Calculated properties

BaSrCa2Bi2O [#107]
functional: MACE-MPA-0 (machine-learned potential)
incompressibility: 39 GPa

WAg2Cu [P4/mmm]
functional: DFT (PBEsol)
incompressibility: 177 GPa